Calculated properties

## Rb3Li2PuF9 [P-3m1]
r2SCAN+U results
per-atom electron population of the occupied Rb(4p) states: 5.9
occupied Rb 4p band centre relative to the VBM: -8.04 eV
per-atom electron population of the occupied Pu(6d) states: 1.2
occupied Pu 6d band centre relative to the VBM: -3.80 eV
per-atom electron population of the occupied Pu(5f) states: 4.7
occupied Pu 5f band centre relative to the VBM: -1.17 eV

## Rb3CuTe2 [R-3c]
DFT-HSE06 results
theoretical minimum direct energy gap: 2.86 eV
theoretical band gap with SOC: 2.63 eV
theoretical lowest direct energy gap with spin–orbit effects: 2.66 eV

## hexagonal CuPdBa2P2 [P-6m2, #187]
DFT-r2SCAN results
11 component of the elastic stiffness tensor in Voigt notation: 125 GPa
12 component of the elastic stiffness tensor in Voigt notation: 54.6 GPa
13 component of the elastic stiffness tensor in Voigt notation: 35.7 GPa
33 component of the elastic stiffness tensor in Voigt notation: 114 GPa
44 component of the elastic stiffness tensor in Voigt notation: 34.0 GPa

## tetragonal AgPdLaSi2 [I-4m2, #119]
DFT-r2SCAN results
L*: 72
CIE 1976 a* coordinate: 1
b*: 0.00
chroma in the CIE L*a*b* colour space: 1

## hexagonal Al12Cu7Ba2 [P-6, #174]
DFT-r2SCAN results
reflectance (λ = 450 nm): 67 %
reflectance (λ = 550 nm): 65 %
reflectance (λ = 633 nm): 64 %
reflectance (λ = 650 nm): 64 %

## rhombohedral Co2Mn3 [R-3m, #166]
DFT-r2SCAN results
Mn 3d PDOS at E_F (states/eV/Mn atom): 0.60
Co 3d PDOS at E_F (states/eV/Co atom): 0.45

## tetragonal RhRu2YB [P4/mmm, #123]
DFT-r2SCAN results
resistivity × MFP, worst axis: 16.7 ×10⁻¹⁶ Ω m²

## tetragonal Ag2Zr [I4/mmm, #139]
DFT-r2SCAN results
per-atom electron population of the occupied Zr(4d) states: 3.2
occupied Zr 4d band center relative to the Fermi level: -2.25 eV
per-atom electron population of the occupied Ag(4d) states: 9.7
occupied Ag 4d band center relative to the Fermi level: -5.60 eV

## orthorhombic In2MgSr8 [Immm, #71]
DFT-r2SCAN results
G-modulus: 11.3 GPa
modulus of elasticity in tension: 28.0 GPa
transverse contraction ratio: 0.24
mass per unit volume: 3.44 g/cc
bulk modulus: 17.6 GPa
universal anisotropy index A^U: 0.80

## LaMg6Ag4 [P-6m2]
DFT-r2SCAN results
per-atom electron population of the occupied La(5d) states: 2.6
occupied La 5d band center relative to the Fermi level: -1.32 eV
per-atom electron population of the occupied La(4f) states: 0.1
occupied La 4f band center relative to the Fermi level: -1.15 eV
per-atom electron population of the occupied Ag(4d) states: 9.9
occupied Ag 4d band center relative to the Fermi level: -5.26 eV

## orthorhombic Tl3K5O [Cmcm, #63]
DFT-r2SCAN results
m_e*: 0.57 m_0

## triclinic CsP4H7 [P1, #1]
r2SCAN shifted to the HSE06 gap results
n(0): 1.95
high-frequency dielectric constant: 3.81
RI at 589 nm: 2.05
long-wavelength birefringence: 0.175
birefringence (λ = 589 nm): 0.212
Abbe value: 12

## orthorhombic NiNa2S2 [Cmc21, #36]
DFT-r2SCAN results
Bader partial charge averaged over Na sites: 0.85 e
Bader partial charge averaged over Ni sites: 0.41 e
Bader partial charge averaged over S sites: -1.05 e

## Ni2AuIn [I-4m2]
DFT-r2SCAN results
shortest Ni–Au distance: 2.71 angstrom
shortest Ni–In distance: 2.71 angstrom

## hexagonal Cs2Mo3O12Se [P63, #173]
DFT-r2SCAN results
per-atom electron population of the occupied Cs(5p) states: 6.0
occupied Cs 5p band centre relative to the VBM: -5.99 eV
per-atom electron population of the occupied Mo(4d) states: 3.4
occupied Mo 4d band centre relative to the VBM: -4.06 eV
per-atom electron population of the occupied Se(4p) states: 2.1
occupied Se 4p band centre relative to the VBM: -4.16 eV

## orthorhombic PuMnRbS3 [Cmcm, #63]
r2SCAN+rVV10 results
abs(m_spin) on Mn (SOC): 4.02 Bohr magnetons
abs(m_spin) on Pu (SOC): 4.43 Bohr magnetons
total spin moment M_spin with spin–orbit coupling (SOC): 0.14 μB per formula unit

## hexagonal Sn3Rh2Ti3 [P-62m, #189]
DFT-r2SCAN results
resistivity × MFP, worst axis: 27.3 ×10⁻¹⁶ Ω m²
degree of transport spin polarisation: -4 %

## Mn2Cu3Ge [P63/mmc]
DFT-r2SCAN results
per-atom electron population of the occupied Mn(3d) states: 5.5
occupied Mn 3d band center relative to the Fermi level: -3.47 eV
per-atom electron population of the occupied Cu(3d) states: 9.7
occupied Cu 3d band center relative to the Fermi level: -3.54 eV
per-atom electron population of the occupied Ge(4s) states: 1.6
occupied Ge 4s band center relative to the Fermi level: -9.50 eV

## ZrTiMn2 [P4/mmm]
DFT-r2SCAN results
Bader partial charge averaged over Zr sites: 0.95 e
Bader partial charge averaged over Ti sites: 0.96 e
Bader partial charge averaged over Mn sites: -0.95 e

## BaSrZn2O2Te2 [P3m1]
DFT-r2SCAN results
effective mass of holes in the a–b plane: 0.52 m_0
hole effective mass along the c axis: 5.2 m_0

## monoclinic C5H6FN3O3 [P21/m, #11]
r2SCAN+rVV10 results
hole effective mass at 4° from the c axis: 3.2 m_0
m_h* (∥ b): 3.4 m_0
hole effective mass m_h* at 4° from the (100) normal: 35 m_0

## orthorhombic AlGa2Y [Cmcm, #63]
DFT-r2SCAN results
Bader partial charge averaged over Y sites: 1.52 e
Bader partial charge averaged over Ga sites: -1.13 e
Bader partial charge averaged over Al sites: 0.74 e

## triclinic (C12H14N2)Cl2 [P-1, #2]
r2SCAN+rVV10 results
enthalpy of formation: -0.17 eV/atom

## trigonal Tl6O2Se [P31m, #157]
r2SCAN+rVV10 results
theoretical band-gap energy: 0.77 eV

## BaFe4Ti2O11 [C2/c]
r2SCAN+U results
m_e* (DOS): 3.0 m_0
N_C (300 K): 1.3e+20 per cm³
ΔE to next CB (same spin): 0.00 eV
separation between E_c↑ and E_c↓: 0.02 eV
m_h*: 3.0 m_0
hole DOS effective mass: 3.9 m_0

## CaPd3B [P21/m]
DFT-r2SCAN results
unscreened plasma frequency: 3.74 eV
rms electron group velocity at E_F: 6.02 ×10⁵ m/s
ρ_0λ product: 22.7 ×10⁻¹⁶ Ω m²
min. plasma freq.: 2.93 eV
highest plasma frequency ω_p in any direction: 4.18 eV
ρ_0λ along the best axis: 19.1 ×10⁻¹⁶ Ω m²

## cubic Mn4Ag3SrO12 [Im-3, #204]
DFT-HSE06 results
theoretical energy gap for one spin direction: 2.20 eV

## Mg2HgSe3 [Cc]
r2SCAN+rVV10 results
mean Bader atomic volume of magnesium: 6.8 Å³
mean Bader atomic volume of mercury: 26.9 Å³
mean Bader atomic volume of selenium: 40.4 Å³

## tetragonal Al2GaZnYb [I4mm, #107]
DFT-r2SCAN results
Re ε_r at 633 nm wavelength: 10
dielectric loss factor ε″ at 633 nm wavelength: 23

## rhombohedral V2GeN [R-3m, #166]
r2SCAN+SOC results
local orbital moment on V for spin quantisation along the c axis: -0.014 Bohr magnetons
orbital moment μ_L of V with magnetisation parallel to [110]: -0.014 Bohr magnetons

## orthorhombic InBa4Ge3 [Pmm2, #25]
DFT-r2SCAN results
DOS at E_F: 0.35 per eV per atom

## tetragonal SnIn2ZnSb4 [I-42m, #121]
r2SCAN+rVV10 results
m_e* (DOS): 0.014 m_0
N_C (300 K): 4.3e+16 per cm³
spacing of the two lowest CBs: 1.06 eV
m_h*: 0.30 m_0
hole DOS effective mass: 0.81 m_0
effective density of states in the valence band at 300 K: 1.8e+19 per cm³